Computed values

formula  symmetry  case  functional  remark  maximum zone-center phonon frequency (no LO-TO splitting) [cm⁻¹]  experiment
Ti$_{4}$ZnInO$_{2}$  #187  +2.4% biaxial strain parallel to (10$\bar{1}$0)  DFT (r2SCAN)  without LO-TO splitting  476  -
Ge$_{3}$HfO$_{8}$  #65  -  DFT (r2SCAN)  without LO-TO splitting  852  -
KLa$_{2}$NbO$_{6}$  #12  +2% biaxial strain parallel to (001)  PET-MAD-S 1.6 (machine-learned potential)  without LO-TO splitting  760  -
ordered Cd$_{0.4}$Zn$_{0.6}$S$_{0.2}$Te$_{0.8}$  #160  -  Stillinger-Weber (force field)  without LO-TO splitting  387  -
CdZn4Se4Te  R3m  -  DFT-PBEsol  without LO-TO splitting  229  -
BSi$_{2}$As  #122  +0.5% biaxial strain parallel to (100)  SOGGA  without LO-TO splitting  748  -
In3GaP3Sb  Pmm2  -  hybrid DFT (HSE06)  without LO-TO splitting  340  -
HfPtRuSb<sub>2</sub>Ti  No. 9  ε_[010] = +2.4%, uniaxial  DFT-PBEsol  without LO-TO splitting  251  -
Ga$_{4}$B$_{3}$P$_{7}$  #160  -  DFT-PBEsol  without LO-TO splitting  725  -
YCd2SbO6  R3  on the lattice of YCd2BiO6  SevenNet-0 (machine-learned potential)  without LO-TO splitting  595  -
β-oxalic acid (C$_{2}$H$_{2}$O$_{4}$)  -  external pressure of 2 GPa  r2SCAN+D3(BJ)  without LO-TO splitting  2814  -
CdSnGe2P4  I-4  -  PET-OMat-S (machine-learned potential)  without LO-TO splitting  322  -
Ta2Ru  P4/mmm  -  SevenNet-l3i5 (machine-learned potential)  without LO-TO splitting  168  -
Ti3RuZn4  P4/mmm  -  DFT-PBEsol  without LO-TO splitting  293  -
K$_{3}$HF$_{2}$  #71  -  r2SCAN+D3(BJ)-ATM  without LO-TO splitting  706  -
MgPb$_{3}$Sn$_{2}$S$_{6}$  #156  same cell size and shape as MgPb$_{3}$Sn$_{2}$Se$_{6}$  DFT-PBEsol  without LO-TO splitting  249  -
SrZrBi$_{2}$O$_{8}$  #12  -  r2SCAN+D3(BJ)-ATM  without LO-TO splitting  719  -
ZrSe$_{2}$I$_{2}$  #12  -  MACE-MPA-0+D3(BJ) (machine-learned potential)  without LO-TO splitting  283  -
tetraarsenic pentasulfide  #4  same cell size and shape as P$_{4}$S$_{5}$  rVV10  without LO-TO splitting  364  -
B33 NiTi  -  -  hybrid DFT (HSE06)  without LO-TO splitting  259  -
Ba$_{2}$TlSbO$_{6}$  #87  external pressure of 8 GPa  PET-OMAD-S (machine-learned potential)  without LO-TO splitting  729  -
MgPb$_{5}$ZnTe$_{7}$  #160  -  DFT-PBEsol  without LO-TO splitting  264  -
CrTiSi$_{3}$C$_{5}$  #156  -1% biaxial strain parallel to (0001)  DFT (r2SCAN)  without LO-TO splitting  840  -
MgTe  F-43m  +2% uniaxial strain along [001]  DFT (r2SCAN)  without LO-TO splitting  239  unstrained MgTe (phase not stated): zone-centre TO phonon = 235 cm⁻¹ (300 K, Raman spectroscopy)
Cu2MgTiS2Se2  Fmm2  -  DFT (r2SCAN)  without LO-TO splitting  404  -
Cd6HgTe7  R3m  -  PET-OMat-S (machine-learned potential)  without LO-TO splitting  146  -
Hf$_{8}$CN  #225  -  SevenNet-l3i5 (machine-learned potential)  without LO-TO splitting  509  -
AuBO$_{2}$  #9  -  DFT-PBEsol  without LO-TO splitting  1328  -
Zr$_{5}$Zn  #123  -  MACE-MPA-0 (machine-learned potential)  without LO-TO splitting  156  -
manganese aluminum  #221  +1.6% biaxial strain in (110), no Poisson relaxation  DFT-PBEsol  without LO-TO splitting  338  -
Nb$_{2}$IrPt$_{5}$  #139  uniaxial strain ∥ [100]: -3%  DFT-PBEsol  without LO-TO splitting  197  -
Ni$_{7}$Ge  #225  +1.2% biaxial strain parallel to (001)  DFT (r2SCAN)  without LO-TO splitting  305  -